1. Re2Ta2Si in P-3m1, #164: r2SCAN total magnetic moment per atom 0.0 Bohr magnetons per atom
2. HfMnN2 in P4/mmm, #123: r2SCAN total magnetic moment per atom 1.1 Bohr magnetons per atom
3. Re3La5N11 in P4/mmm, #123: r2SCAN total magnetic moment per atom 0.0 Bohr magnetons per atom
4. SnYNaS4 in P4122, #91: r2SCAN total magnetic moment per atom 0.0 Bohr magnetons per atom
5. TaHfLuO6 in P-1, #2: HSE06 total magnetic moment per atom 0.0 Bohr magnetons per atom
6. Cs2MnVF6 in Fm-3m: r2SCAN+U (remark: the magnetic order is undecided) total magnetic moment per atom 0.2 Bohr magnetons per atom
7. CrRbO2 in R-3m, #166: r2SCAN+U (remark: the magnetic order is undecided) total magnetic moment per atom 0.8 Bohr magnetons per atom
8. Os2TaLuSi in P4/mbm, #127: PBE total magnetic moment per atom 0.0 Bohr magnetons per atom
9. NiLiS2 in I-42d, #122: r2SCAN total magnetic moment per atom 0.0 Bohr magnetons per atom
10. Mn3Pt2CuSb3 in Imm2: r2SCAN total magnetic moment per atom 1.5 Bohr magnetons per atom
11. Bi3Cs5B2S10 in P2/m, #10: r2SCAN+rVV10 total magnetic moment per atom 0.0 Bohr magnetons per atom
12. Rb2Se3 in Cmc21, #36: r2SCAN+rVV10 total magnetic moment per atom 0.0 Bohr magnetons per atom
13. MnNbBr6 in P-31m: r2SCAN+U+rVV10 (remark: the magnetic order is undecided) total magnetic moment per atom 0.5 Bohr magnetons per atom
14. Y3BC3 in Cmcm, #63: r2SCAN total magnetic moment per atom 0.0 Bohr magnetons per atom
15. Tl2SnCl6 in Fm-3m: PBE total magnetic moment per atom 0.0 Bohr magnetons per atom
16. V3Li2O7 in R3, #146: r2SCAN+U total magnetic moment per atom 0.2 Bohr magnetons per atom
17. calcium magnesium silicide in Pnma, #62: r2SCAN+rVV10 total magnetic moment per atom 0.0 Bohr magnetons per atom
18. NpK2O4 in I4/mmm, #139: PBE total magnetic moment per atom 0.0 Bohr magnetons per atom
19. manganese tungstate in I41md, #109: r2SCAN+U total magnetic moment per atom 0.0 Bohr magnetons per atom
20. HgK2Te in Fm-3m, #225: r2SCAN total magnetic moment per atom 0.0 Bohr magnetons per atom
21. YBC3 in Pmc21, #26: PBE total magnetic moment per atom 0.0 Bohr magnetons per atom
22. niobium arsenide in I41md, #109: PBE total magnetic moment per atom 0.0 Bohr magnetons per atom
23. Si2O3I2 in P321, #150: PBE total magnetic moment per atom 0.0 Bohr magnetons per atom
24. Sr2CoO2Br2 in I4/mmm: r2SCAN+rVV10 total magnetic moment per atom 0.0 Bohr magnetons per atom